Calculated properties

Task: estimate the GGA-PBEsol result for IrCo2Pt in C2/m (+2% biaxial strain in the (001) plane).
Answer: volume per atom 13 Å³ per atom

Q: What does r²SCAN give for YScAlN<sub>3</sub> in P3m1?
A: The calculated band gap E<sub>g</sub> is 0.7 eV.